HSE06 gives the (001) surface of Ti5Nb2 in C2/c (13.4 Å film) a work function of 3.44 eV.
HSE06 predicts that the (100) surface of PdAu4Ag3 in I4/mmm (4.0 Å film) (remark: doubtful) has a work function of 4.79 eV.
HSE06 predicts that the (110) facet of ordered Hf0.2Zr0.8Zn in P4/mmm, #123 (4.6 Å film) has a work function of 3.95 eV.
r²SCAN gives the (10-11) facet of Ti2V4W3 in P-3m1, #164 (10.2 Å film) (remark: doubtful) a work function of 3.67 eV.
r²SCAN predicts that the (010) facet of Cs4PtO4 in C2/m, #12 (13.2 Å film) has a work function of 3.31 eV.
optB86b-vdW gives the (101) facet of CuAl2Se4 in I-42m, #121 (19.1 Å film) a work function of 5.88 eV.
r²SCAN+rVV10 gives the (100) facet of Ti3In in Pmmn, #59 (11.8 Å film) a work function of 4.40 eV.
HISS gives a (110) film of Au3Sn2Sb (about 13 Å thick (on the ordered crystal's own axes)) a work function of 4.53 eV.